Relaxed structures from a DFT study of Al(EtCp)(CH3)2 adsorbed on Al-terminated Ni2Al3(10-11)

They can include metastable forms and reference structures, such as a clean host or a free molecule. Learned potentials proposed many of the starting structures, and made any amorphous part.

A slab (Al97C9H15Ni48), relaxed in rev-vdW-DF2 with the first 80 atoms held:
169
Lattice="14.4624 0 0 -5.5086 13.3723 0 0 0 27.5" pbc="T T F"
Al 3.022 0.398 6
Al 11.372 2.069 6
Al 5.26 3.741 6
Al -0.852 5.412 6
Al 7.498 7.084 6
Al 1.386 8.755 6
Al 9.737 10.427 6
Al 3.625 12.099 6
Al 5.679 1.039 6.108
Al 8.526 1.554 6.054
Al -0.432 2.711 6.108
Al 2.414 3.226 6.054
Al 7.918 4.382 6.108
Al 10.764 4.897 6.054
Al 1.806 6.054 6.108
Al 4.652 6.569 6.054
Al 10.156 7.725 6.108
Al -1.46 8.24 6.054
Al 4.044 9.397 6.108
Al 6.891 9.912 6.054
Al -2.068 11.068 6.108
Al 0.779 11.583 6.054
Al 6.283 12.74 6.108
Al -5.333 13.255 6.054
Ni 1.365 1.507 7.418
Ni 9.716 3.178 7.418
Ni 3.604 4.85 7.418
Ni -2.508 6.521 7.418
Ni 5.842 8.193 7.418
Ni -0.27 9.864 7.418
Ni 8.081 11.536 7.418
Ni 1.969 13.207 7.418
Ni 10.133 0.478 7.528
Ni 4.022 2.149 7.528
Ni 12.372 3.821 7.528
Ni 6.26 5.492 7.528
Ni 0.148 7.164 7.528
Ni 8.498 8.835 7.528
Ni 2.386 10.507 7.528
Ni -3.725 12.178 7.528
Al 5.819 0.945 8.839
Al -0.292 2.617 8.839
Al 8.058 4.288 8.839
Al 1.946 5.96 8.839
Al 10.296 7.631 8.839
Al 4.184 9.303 8.839
Al -1.928 10.974 8.839
Al 6.423 12.646 8.839
Al 2.973 0.43 8.892
Al 8.477 1.587 8.946
Al 11.324 2.102 8.892
Al 2.365 3.258 8.946
Al 5.212 3.773 8.892
Al 10.716 4.929 8.946
Al -0.9 5.445 8.892
Al 4.604 6.601 8.946
Al 7.45 7.116 8.892
Al -1.508 8.273 8.946
Al 1.338 8.788 8.892
Al 6.843 9.944 8.946
Al 9.689 10.459 8.892
Al 0.73 11.616 8.946
Al 3.577 12.131 8.892
Al -5.381 13.287 8.946
Ni 10.275 0.383 10.257
Ni 4.163 2.054 10.257
Ni 12.514 3.726 10.257
Ni 6.402 5.397 10.257
Ni 0.29 7.069 10.257
Ni 8.64 8.74 10.257
Ni 2.529 10.412 10.257
Ni -3.583 12.083 10.257
Ni 12.932 1.025 10.366
Ni 6.82 2.696 10.366
Ni 0.708 4.368 10.366
Ni 9.058 6.04 10.366
Ni 2.946 7.711 10.366
Ni -3.166 9.383 10.366
Ni 5.185 11.054 10.366
Ni -0.927 12.726 10.366
Al 8.605 1.497 11.646
Al 4.728 6.517 11.647
Al -1.379 8.187 11.642
Al 6.973 9.854 11.643
Al 0.862 11.526 11.63
Al -5.254 13.205 11.648
Al 2.904 0.462 11.726
Al -0.32 2.635 11.71
Al 2.508 3.171 11.688
Al 5.171 3.827 11.743
Al 8.035 4.299 11.71
Al 10.849 4.846 11.651
Al 1.922 5.977 11.723
Al 10.268 7.662 11.729
Al 4.159 9.32 11.719
Al -1.959 10.993 11.728
Al 6.394 12.659 11.712
Al 5.767 0.978 11.758
Al 11.279 2.131 11.766
Al -0.936 5.473 11.773
Al 7.413 7.135 11.789
Al 1.307 8.807 11.774
Al 9.648 10.484 11.775
Al 3.549 12.15 11.769
Ni 13.079 0.911 13.175
Ni 1.297 1.589 13.232
Ni 6.986 2.562 13.226
Ni 0.863 4.254 13.193
Ni 9.231 5.932 13.2
Ni 3.127 7.595 13.201
Ni 5.377 10.93 13.201
Ni -0.748 12.599 13.201
Ni 1.921 13.249 13.237
Ni 9.634 3.244 13.27
Ni 3.501 4.878 13.289
Ni -2.602 6.577 13.273
Ni 5.759 8.243 13.287
Ni -2.965 9.287 13.252
Ni -0.339 9.896 13.251
Ni 8.012 11.604 13.269
Al 3.094 0.51 14.418
Al 8.785 1.389 14.432
Al 5.203 3.645 14.433
Al 7.798 4.444 14.434
Al 11 4.735 14.445
Al 4.935 6.339 14.408
Al -1.167 8.028 14.409
Al 7.178 9.739 14.424
Al 1.076 11.389 14.382
Al -5.081 13.15 14.421
Al 11.389 2.072 14.475
Al -0.474 2.712 14.486
Al -0.854 5.369 14.481
Al 1.751 6.082 14.49
Al 7.516 7.078 14.512
Al 10.089 7.79 14.491
Al 1.412 8.728 14.49
Al 3.982 9.443 14.474
Al 9.778 10.468 14.477
Al 3.666 12.096 14.484
Al 6.236 12.781 14.48
Al 5.773 0.941 14.614
Al -2.013 11.089 14.553
Al 2.496 3.144 14.653
H -1.103 10.421 16.437
Al -3.256 12.531 16.481
C 3.497 0.982 16.6
C 5.052 1.057 16.557
C 3.022 2.474 16.565
H 7.474 2.576 16.788
C -1.864 11.056 16.933
C 4.233 3.214 17.008
H 5.539 0.25 17.128
C 5.355 2.428 17.052
H 2.135 2.646 17.199
H 4.219 4.27 17.293
H -2.494 10.352 17.501
H 3.247 0.629 17.634
C 6.706 2.83 17.55
H -1.259 11.654 17.641
H 6.746 3.924 17.68
H 0.357 0.187 17.93
H 9.22 11.786 17.957
C -4.546 12.639 17.973
H 7.112 1.037 18.741
C 7.085 2.129 18.864
H -4.021 12.629 18.944
H 8.081 2.453 19.199
H 6.361 2.365 19.657

A slab (Al97C9H15Ni48), relaxed in rev-vdW-DF2 with the first 80 atoms held:
169
Lattice="14.4624 0 0 -5.5086 13.3723 0 0 0 27.5" pbc="T T F"
Al 3.022 0.398 6
Al 11.372 2.069 6
Al 5.26 3.741 6
Al -0.852 5.412 6
Al 7.498 7.084 6
Al 1.386 8.755 6
Al 9.737 10.427 6
Al 3.625 12.099 6
Al 5.679 1.039 6.108
Al 8.526 1.554 6.054
Al -0.432 2.711 6.108
Al 2.414 3.226 6.054
Al 7.918 4.382 6.108
Al 10.764 4.897 6.054
Al 1.806 6.054 6.108
Al 4.652 6.569 6.054
Al 10.156 7.725 6.108
Al -1.46 8.24 6.054
Al 4.044 9.397 6.108
Al 6.891 9.912 6.054
Al -2.068 11.068 6.108
Al 0.779 11.583 6.054
Al 6.283 12.74 6.108
Al -5.333 13.255 6.054
Ni 1.365 1.507 7.418
Ni 9.716 3.178 7.418
Ni 3.604 4.85 7.418
Ni -2.508 6.521 7.418
Ni 5.842 8.193 7.418
Ni -0.27 9.864 7.418
Ni 8.081 11.536 7.418
Ni 1.969 13.207 7.418
Ni 10.133 0.478 7.528
Ni 4.022 2.149 7.528
Ni 12.372 3.821 7.528
Ni 6.26 5.492 7.528
Ni 0.148 7.164 7.528
Ni 8.498 8.835 7.528
Ni 2.386 10.507 7.528
Ni -3.725 12.178 7.528
Al 5.819 0.945 8.839
Al -0.292 2.617 8.839
Al 8.058 4.288 8.839
Al 1.946 5.96 8.839
Al 10.296 7.631 8.839
Al 4.184 9.303 8.839
Al -1.928 10.974 8.839
Al 6.423 12.646 8.839
Al 2.973 0.43 8.892
Al 8.477 1.587 8.946
Al 11.324 2.102 8.892
Al 2.365 3.258 8.946
Al 5.212 3.773 8.892
Al 10.716 4.929 8.946
Al -0.9 5.445 8.892
Al 4.604 6.601 8.946
Al 7.45 7.116 8.892
Al -1.508 8.273 8.946
Al 1.338 8.788 8.892
Al 6.843 9.944 8.946
Al 9.689 10.459 8.892
Al 0.73 11.616 8.946
Al 3.577 12.131 8.892
Al -5.381 13.287 8.946
Ni 10.275 0.383 10.257
Ni 4.163 2.054 10.257
Ni 12.514 3.726 10.257
Ni 6.402 5.397 10.257
Ni 0.29 7.069 10.257
Ni 8.64 8.74 10.257
Ni 2.529 10.412 10.257
Ni -3.583 12.083 10.257
Ni 12.932 1.025 10.366
Ni 6.82 2.696 10.366
Ni 0.708 4.368 10.366
Ni 9.058 6.04 10.366
Ni 2.946 7.711 10.366
Ni -3.166 9.383 10.366
Ni 5.185 11.054 10.366
Ni -0.927 12.726 10.366
Al 8.605 1.511 11.641
Al 2.483 3.163 11.641
Al -1.389 8.182 11.641
Al -5.249 13.216 11.642
Al 5.797 0.97 11.729
Al 11.275 2.123 11.734
Al 10.855 4.837 11.675
Al -0.938 5.481 11.735
Al 1.919 5.973 11.71
Al 4.726 6.511 11.651
Al 7.391 7.155 11.747
Al 4.15 9.325 11.716
Al 6.971 9.865 11.65
Al -1.959 10.986 11.729
Al 0.861 11.528 11.651
Al 6.401 12.668 11.711
Al 2.948 0.447 11.785
Al -0.35 2.655 11.765
Al 5.159 3.788 11.771
Al 8.001 4.324 11.762
Al 10.242 7.674 11.765
Al 1.296 8.807 11.78
Al 9.653 10.505 11.763
Al 3.541 12.163 11.778
Ni 13.127 0.911 13.218
Ni 7.02 2.591 13.245
Ni 9.661 3.238 13.22
Ni 0.886 4.232 13.212
Ni 9.204 5.948 13.16
Ni -2.584 6.547 13.224
Ni 3.112 7.594 13.205
Ni -2.987 9.236 13.243
Ni 5.351 10.949 13.197
Ni -0.749 12.606 13.211
Ni 1.309 1.543 13.282
Ni 3.511 4.914 13.262
Ni 5.742 8.258 13.252
Ni -0.355 9.918 13.283
Ni 7.986 11.596 13.264
Ni 1.886 13.267 13.281
Al 8.853 1.374 14.393
Al 11.442 2.162 14.404
Al 2.733 3.04 14.417
Al -0.913 5.307 14.406
Al 4.914 6.41 14.438
Al -1.163 8.003 14.392
Al 7.118 9.742 14.434
Al 9.7 10.316 14.447
Al 1.037 11.411 14.437
Al -5.034 13.023 14.419
Al 3.056 0.376 14.508
Al 5.611 1.115 14.482
Al 5.337 3.807 14.465
Al 1.694 6.103 14.457
Al 7.516 7.095 14.466
Al 1.405 8.751 14.496
Al 3.99 9.434 14.482
Al -2.168 11.104 14.48
Al 3.637 12.087 14.494
Al 6.196 12.821 14.461
Al -0.382 2.678 14.594
Al 10.823 4.853 14.59
Al 8.022 4.357 14.65
Al 10.239 7.635 14.672
C 8.704 4.817 16.55
C 10.205 5.276 16.6
C 10.155 6.837 16.606
Al 12.167 3.961 16.712
C 7.971 6.041 16.982
C 8.78 7.146 17.081
H 8.81 9.29 17.1
H 8.516 3.947 17.202
H 10.959 7.294 17.204
H 10.611 1.889 17.322
H 6.92 6.03 17.282
H -0.944 6.183 17.299
H 10.571 4.98 17.61
C 11.493 2.397 17.742
C -1.125 5.194 17.748
C 8.405 8.455 17.703
H 7.307 8.57 17.705
H 12.283 1.635 17.853
H -0.14 4.732 17.923
H -1.596 5.357 18.736
H 11.225 2.748 18.756
C 8.944 8.573 19.138
H 10.04 8.488 19.157
H 8.673 9.545 19.573
H 8.532 7.78 19.779

A slab (Al97C9H15Ni48), relaxed in rev-vdW-DF2 with the first 80 atoms held:
169
Lattice="14.4624 0 0 -5.5086 13.3723 0 0 0 27.5" pbc="T T F"
Al 3.022 0.398 6
Al 11.372 2.069 6
Al 5.26 3.741 6
Al -0.852 5.412 6
Al 7.498 7.084 6
Al 1.386 8.755 6
Al 9.737 10.427 6
Al 3.625 12.099 6
Al 5.679 1.039 6.108
Al 8.526 1.554 6.054
Al -0.432 2.711 6.108
Al 2.414 3.226 6.054
Al 7.918 4.382 6.108
Al 10.764 4.897 6.054
Al 1.806 6.054 6.108
Al 4.652 6.569 6.054
Al 10.156 7.725 6.108
Al -1.46 8.24 6.054
Al 4.044 9.397 6.108
Al 6.891 9.912 6.054
Al -2.068 11.068 6.108
Al 0.779 11.583 6.054
Al 6.283 12.74 6.108
Al -5.333 13.255 6.054
Ni 1.365 1.507 7.418
Ni 9.716 3.178 7.418
Ni 3.604 4.85 7.418
Ni -2.508 6.521 7.418
Ni 5.842 8.193 7.418
Ni -0.27 9.864 7.418
Ni 8.081 11.536 7.418
Ni 1.969 13.207 7.418
Ni 10.133 0.478 7.528
Ni 4.022 2.149 7.528
Ni 12.372 3.821 7.528
Ni 6.26 5.492 7.528
Ni 0.148 7.164 7.528
Ni 8.498 8.835 7.528
Ni 2.386 10.507 7.528
Ni -3.725 12.178 7.528
Al 5.819 0.945 8.839
Al -0.292 2.617 8.839
Al 8.058 4.288 8.839
Al 1.946 5.96 8.839
Al 10.296 7.631 8.839
Al 4.184 9.303 8.839
Al -1.928 10.974 8.839
Al 6.423 12.646 8.839
Al 2.973 0.43 8.892
Al 8.477 1.587 8.946
Al 11.324 2.102 8.892
Al 2.365 3.258 8.946
Al 5.212 3.773 8.892
Al 10.716 4.929 8.946
Al -0.9 5.445 8.892
Al 4.604 6.601 8.946
Al 7.45 7.116 8.892
Al -1.508 8.273 8.946
Al 1.338 8.788 8.892
Al 6.843 9.944 8.946
Al 9.689 10.459 8.892
Al 0.73 11.616 8.946
Al 3.577 12.131 8.892
Al -5.381 13.287 8.946
Ni 10.275 0.383 10.257
Ni 4.163 2.054 10.257
Ni 12.514 3.726 10.257
Ni 6.402 5.397 10.257
Ni 0.29 7.069 10.257
Ni 8.64 8.74 10.257
Ni 2.529 10.412 10.257
Ni -3.583 12.083 10.257
Ni 12.932 1.025 10.366
Ni 6.82 2.696 10.366
Ni 0.708 4.368 10.366
Ni 9.058 6.04 10.366
Ni 2.946 7.711 10.366
Ni -3.166 9.383 10.366
Ni 5.185 11.054 10.366
Ni -0.927 12.726 10.366
Al 8.582 1.5 11.634
Al 2.489 3.164 11.643
Al 4.738 6.516 11.645
Al -1.379 8.202 11.633
Al 6.967 9.863 11.641
Al 0.856 11.515 11.639
Al 5.785 0.965 11.705
Al 11.242 2.131 11.735
Al 8.039 4.302 11.743
Al 10.851 4.842 11.698
Al -0.935 5.505 11.747
Al 1.925 5.97 11.716
Al 10.276 7.651 11.698
Al 4.151 9.33 11.739
Al -1.977 11.006 11.739
Al 6.397 12.657 11.722
Al -5.228 13.186 11.689
Al 2.942 0.466 11.75
Al -0.344 2.659 11.763
Al 5.175 3.798 11.779
Al 7.42 7.14 11.784
Al 1.309 8.802 11.782
Al 9.635 10.477 11.76
Al 3.531 12.146 11.766
Ni 13.102 0.916 13.131
Ni 1.29 1.522 13.242
Ni 6.992 2.562 13.204
Ni 0.897 4.244 13.211
Ni 9.227 5.945 13.204
Ni 3.126 7.584 13.208
Ni -2.972 9.28 13.191
Ni 5.375 10.935 13.23
Ni -0.755 12.598 13.172
Ni 1.856 13.249 13.236
Ni 3.514 4.899 13.285
Ni -2.615 6.607 13.256
Ni 5.772 8.248 13.276
Ni -0.337 9.898 13.276
Ni 8.006 11.635 13.295
Ni 9.647 3.266 13.462
Al 8.881 1.258 14.33
Al 2.963 0.282 14.431
Al 11.595 2.187 14.381
Al 2.691 2.99 14.405
Al -0.924 5.282 14.399
Al 4.932 6.375 14.419
Al 10.048 7.865 14.431
Al -1.139 7.995 14.401
Al 7.237 9.732 14.382
Al 9.836 10.571 14.436
Al 1.008 11.427 14.44
Al 5.573 1.067 14.456
Al 5.256 3.704 14.49
Al 7.795 4.452 14.48
Al 1.673 6.109 14.465
Al 7.514 7.084 14.508
Al 1.441 8.767 14.496
Al 4.027 9.407 14.516
Al -2.037 11.059 14.539
Al 3.611 12.032 14.455
Al 6.214 12.818 14.536
Al -0.278 2.678 14.648
Al 10.946 4.899 14.61
Al -5.265 13.228 14.678
Al 10.089 2.987 16.242
C 11.98 1.752 16.546
C 13.552 1.973 16.463
C 14.139 0.554 16.649
H 10.95 5.841 16.581
C 11.821 0.231 16.68
H 5.989 10.65 16.902
C 10.627 4.852 16.964
H 8.518 11.13 16.987
C 7.561 13.037 16.997
H 5.387 13.189 17.087
H 0.615 0.457 17.212
H -0.59 2.644 17.278
H 8.608 1.127 17.374
H 11.664 2.184 17.524
H 9.702 5.08 17.523
C 8.845 2.187 17.56
H 7.892 2.738 17.582
C 7.785 11.686 17.605
H 11.426 4.574 17.674
C 6.541 10.833 17.84
H 6.816 9.856 18.26
H 5.843 11.318 18.538
H 9.297 2.251 18.566
H 8.309 11.859 18.564

A slab (Al97C9H15Ni48), relaxed in rev-vdW-DF2 with the first 80 atoms held:
169
Lattice="14.4624 0 0 -5.5086 13.3723 0 0 0 27.5" pbc="T T F"
Al 3.022 0.398 6
Al 11.372 2.069 6
Al 5.26 3.741 6
Al -0.852 5.412 6
Al 7.498 7.084 6
Al 1.386 8.755 6
Al 9.737 10.427 6
Al 3.625 12.099 6
Al 5.679 1.039 6.108
Al 8.526 1.554 6.054
Al -0.432 2.711 6.108
Al 2.414 3.226 6.054
Al 7.918 4.382 6.108
Al 10.764 4.897 6.054
Al 1.806 6.054 6.108
Al 4.652 6.569 6.054
Al 10.156 7.725 6.108
Al -1.46 8.24 6.054
Al 4.044 9.397 6.108
Al 6.891 9.912 6.054
Al -2.068 11.068 6.108
Al 0.779 11.583 6.054
Al 6.283 12.74 6.108
Al -5.333 13.255 6.054
Ni 1.365 1.507 7.418
Ni 9.716 3.178 7.418
Ni 3.604 4.85 7.418
Ni -2.508 6.521 7.418
Ni 5.842 8.193 7.418
Ni -0.27 9.864 7.418
Ni 8.081 11.536 7.418
Ni 1.969 13.207 7.418
Ni 10.133 0.478 7.528
Ni 4.022 2.149 7.528
Ni 12.372 3.821 7.528
Ni 6.26 5.492 7.528
Ni 0.148 7.164 7.528
Ni 8.498 8.835 7.528
Ni 2.386 10.507 7.528
Ni -3.725 12.178 7.528
Al 5.819 0.945 8.839
Al -0.292 2.617 8.839
Al 8.058 4.288 8.839
Al 1.946 5.96 8.839
Al 10.296 7.631 8.839
Al 4.184 9.303 8.839
Al -1.928 10.974 8.839
Al 6.423 12.646 8.839
Al 2.973 0.43 8.892
Al 8.477 1.587 8.946
Al 11.324 2.102 8.892
Al 2.365 3.258 8.946
Al 5.212 3.773 8.892
Al 10.716 4.929 8.946
Al -0.9 5.445 8.892
Al 4.604 6.601 8.946
Al 7.45 7.116 8.892
Al -1.508 8.273 8.946
Al 1.338 8.788 8.892
Al 6.843 9.944 8.946
Al 9.689 10.459 8.892
Al 0.73 11.616 8.946
Al 3.577 12.131 8.892
Al -5.381 13.287 8.946
Ni 10.275 0.383 10.257
Ni 4.163 2.054 10.257
Ni 12.514 3.726 10.257
Ni 6.402 5.397 10.257
Ni 0.29 7.069 10.257
Ni 8.64 8.74 10.257
Ni 2.529 10.412 10.257
Ni -3.583 12.083 10.257
Ni 12.932 1.025 10.366
Ni 6.82 2.696 10.366
Ni 0.708 4.368 10.366
Ni 9.058 6.04 10.366
Ni 2.946 7.711 10.366
Ni -3.166 9.383 10.366
Ni 5.185 11.054 10.366
Ni -0.927 12.726 10.366
Al 10.838 4.841 11.648
Al 4.728 6.534 11.647
Al -1.379 8.183 11.646
Al 6.978 9.871 11.635
Al 0.861 11.534 11.642
Al -5.263 13.194 11.637
Al 2.909 0.444 11.744
Al 5.771 0.968 11.745
Al 8.626 1.488 11.669
Al -0.321 2.633 11.703
Al 2.492 3.168 11.685
Al 5.145 3.832 11.717
Al 8.016 4.32 11.747
Al 1.924 5.974 11.735
Al 10.261 7.647 11.736
Al 4.151 9.33 11.709
Al -1.953 10.995 11.725
Al 6.377 12.678 11.737
Al 11.29 2.139 11.76
Al -0.937 5.466 11.78
Al 7.418 7.159 11.765
Al 1.302 8.811 11.781
Al 9.662 10.479 11.782
Al 3.532 12.151 11.755
Ni 6.985 2.57 13.13
Ni 13.103 0.893 13.187
Ni 0.869 4.245 13.214
Ni 9.231 5.905 13.241
Ni 3.129 7.607 13.208
Ni 5.755 8.283 13.235
Ni -2.982 9.262 13.213
Ni 5.373 10.946 13.186
Ni -0.738 12.604 13.214
Ni 1.255 1.575 13.259
Ni 9.622 3.211 13.259
Ni -2.592 6.568 13.28
Ni -0.35 9.924 13.279
Ni 8.02 11.586 13.276
Ni 1.917 13.277 13.267
Ni 3.499 4.896 13.408
Al 3.08 0.463 14.4
Al 11.313 1.966 14.447
Al -0.565 2.749 14.448
Al 5.293 3.609 14.361
Al 11.034 4.672 14.418
Al 4.994 6.398 14.382
Al -1.176 8.053 14.421
Al 7.161 9.729 14.421
Al 1.089 11.413 14.404
Al 3.705 12.186 14.437
Al -5.024 13.072 14.414
Al -0.854 5.39 14.497
Al 1.697 6.135 14.475
Al 7.512 7.071 14.458
Al 10.1 7.75 14.505
Al 1.415 8.77 14.498
Al 3.977 9.484 14.465
Al 9.765 10.4 14.498
Al -2.138 11.145 14.486
Al 6.297 12.734 14.532
Al 5.723 0.984 14.607
Al 8.633 1.493 14.6
Al 2.57 3.047 14.564
Al 7.905 4.358 14.596
Al 4.02 4.541 16.332
C 7.336 3.741 16.484
C 5.88 1.728 16.566
H 1.729 2.693 16.568
C 5.824 3.288 16.568
C 8.086 2.489 16.825
C 7.251 1.398 16.978
C 2.481 3.373 17.016
H 1.663 12.627 16.994
H 5.089 1.239 17.154
H 9.131 2.492 17.151
H 7.554 4.559 17.191
H 3.478 6.862 17.406
H 5.227 6.551 17.511
H 3.213 13.305 17.516
C 7.63 0.079 17.575
H 5.487 3.578 17.597
H 1.877 4.122 17.556
C 4.235 6.078 17.566
H 3.005 2.734 17.75
H 4.104 5.7 18.597
C 1.657 13.346 19.037
H 6.074 0.079 19.117
H 1.936 12.369 19.456
H 7.63 0.758 19.652
